Within r²SCAN, Rb2NaAl2(PO4)3 (space group P21/c) is found to have a conduction-band density-of-states effective mass of 0.50 m₀, an effective density of states at the conduction band edge at 300 K of 9e+18 cm^-3, an energy separation between the two lowest conduction bands of 0.00 eV, an effective mass (holes) of 6.9 m₀, a valence-band density-of-states effective mass of 11 m₀ and an effective density of states at the valence band edge at 300 K of 9.2e+20 cm^-3.